{"compound": "H interstitial near the m-ZrO₂(001)/a-SiO₂ interface", "system": "0.4 Å into the amorphous SiO2 from interface 1, bonded to 1 O at charge +1, bonded to 2 Zr at charge -1", "method": "TASK", "remark": "one site in one model; a metastable level in HSE06; the H stays a proton, with its electrons on the stack's own atoms; its depth differs with its charge; the same calculation in HSE06 missed its lab check", "height of the 0/-1 charge-state transition level above the valence band maximum of monoclinic ZrO₂ [eV]": 2.75}